First-principles data

monoclinic yttrium niobium oxide (YNbO4) [P21], neutral Nb monovacancy, 24-atom supercell
functional: HSE06@PBE
calculated gap between the highest occupied and lowest unoccupied levels: 2.474 eV
M_tot per cell: 3 μ_B
maximum local spin moment: 0.383 μ_B

trigonal Sn2GeSeTe2 [P3m1], Ga incorporated on the Sn sublattice (6-fold site), 1 in every 8 substituted
functional: LDA
calculated gap between the highest occupied and lowest unoccupied levels: 0.000 eV